Computed values

At the HSE06 with spin–orbit coupling level, the Al$_{0.5625}$Ga$_{0.4375}$As$_{0.4375}$Sb$_{0.5625}$/In$_{0.125}$Al$_{0.625}$Ga$_{0.25}$As$_{0.5}$Sb$_{0.5}$ heterojunction, coherently strained to (001)-oriented InP shows an electron barrier from the first layer into the second of -0.0209 eV, a hole barrier from the first layer into the second of 0.0959 eV, a computed first layer's gap of 1.45 eV and a computed second layer's gap of 1.52 eV. According to r2SCAN+rVV10 with HSE06 band edges, the WSSe/HfS$_2$ vdW heterojunction has an electron barrier from the lower sheet into the upper of 1.52 eV. According to a dielectric-dependent hybrid with spin–orbit coupling, the KNbO$_3$/PbSnO$_3$ heterojunction, coherently strained to (001)-oriented PbSnO$_3$ has a hole barrier from the first layer into the second of -0.321 eV, a computed first layer's gap of 2.75 eV and a computed second layer's gap of 3.00 eV. At the r2SCAN+rVV10 level, a R-3c AlF$_3$ (01-12)/Pca2$_1$ HfO$_2$ (100) stack shows a work of separation of 1.72 J/m², a shortest distance across of 1.83 Å and an interface dipole of 1.82 eV.